HISS run on SrNiAl₂ (1 1 0) (Cmcm), 7.7 Å thin film finished: density of electronic states g(E) within roughly 0.2 eV on either side of the Fermi level = 0.374 states/eV per atom
HSE06 run on VCoGe (1 0 0) (Pnma), 11.9 Å thin film (remark: doubtful: it includes the strain energy of another functional's geometry) finished: E_surf = 2.1 J m⁻²
WC run on Hf4Ni4Al2SbAs (I-4) (remark: doubtful: it includes the strain energy of another functional's geometry) finished: E_form = -0.7 eV atom⁻¹
PBEsol run on TaPt₁₂Al₃ (P4/mmm), neutral Ta_{Al} defect (site 1 of 2), 32-atom cell, μi = μi(pure element) finished: formation energy E_f = -0.3 eV
PBEsol+SOC run on CaF2 (Fm-3m), Nb substituting for Ca, 5% Nb finished: largest absolute orbital contribution to an atom's magnetic moment = 0.097 μ_B
HSE06 run on Pt4Ni (I4/m), (110) surface, 8.6 Å film (remark: doubtful: it includes the strain energy of another functional's geometry) finished: E_surf = 2.0 J m⁻²
r2SCAN run on Hf2Zr4TiN7 (Cm), neutral Zr vacancy (site 4 of 4), 42-atom cell, from the pure elements finished: formation energy E_f = 2.4 eV
LDA run on PtAu3 (I4/mmm), (100) surface, 4.1 Å film (remark: doubtful: it includes the strain energy of another functional's geometry) finished: E_surf = 1.9 J m⁻²
r2SCAN run on Ti8C2N3 (C2/m), (110) surface, 15.3 Å film finished: calculated bandgap energy = 0.0 eV
r²SCAN+D3(BJ)-ATM run on NbMo₆ (R-3), neutral V_{Nb} defect, 35-atom supercell, Nb-rich conditions finished: formation energy E_f = 3.8 eV
r2SCAN run on TaNb9 (P4/mmm), (101) surface, 12.8 Å film finished: electron work function = 3.6 eV
r2SCAN run on LaRuIrP2 (P4/nmm) finished: E_form = -1.2 eV atom⁻¹